Simulation summary

compound & system & theory & result \\
\hline
gaseous NbF4(NEtMe) & name: (ethylmethylamido)tetrafluoroniobium & ωB97X-D3(BJ) & Hirshfeld charge of the niobium atom 1.02 e; min. signed Hirshfeld charge on one F atom -0.28 e; highest Hirshfeld charge on any F atom -0.27 e; Hirshfeld partial charge on the ethylmethylamino group 0.07 e \\
gaseous NbF5(thf)⁻ & doublet, anion of: pentafluoro(tetrahydrofuran)niobium & ωB97X-D3(BJ) & Hirshfeld charge of the niobium atom 0.73 e; min. signed Hirshfeld charge on one F atom -0.39 e; highest Hirshfeld charge on any F atom -0.31 e; Hirshfeld charge of the coordinated thf 0.04 e; Hirshfeld spin population ρ$_{spin}$(Nb) 0.82; lowest Hirshfeld spin population on a single F atom 0.00 \\
gaseous NbCl5(C2H4) & name: pentachloro(ethylene)niobium & ωB97X-D3(BJ) & Hirshfeld charge of the niobium atom 0.73 e; min. signed Hirshfeld charge on one Cl atom -0.18 e; highest Hirshfeld charge on any Cl atom -0.10 e; Hirshfeld partial charge on the coordinated ethylene 0.06 e \\